compound  system  functional  remark  Em^[-101] (Pd interstitial/interstitialcy) [eV]  Em^[1-21] (Pd interstitial/interstitialcy) [eV]
Pd diffusion along the coincidence-site-lattice interface between Cu(111) and β-Si3N4(0001)  matched at 9:1 surface cells, rotated by 0°, Si3N4 strained by -0.3% and -0.3%  r2SCAN  this method missed its lab check; an idealized interface; may depend on the cell's width  2.28  2.28